LDA gives triclinic Ge₂SnSiO₈ in P1 an atomic volume of 15 Å³/atom.
AM05 predicts that WMoSi4 in C2/m (remark: doubtful: it includes the strain energy of another functional's geometry) has a formation enthalpy of -0.6 eV atom⁻¹.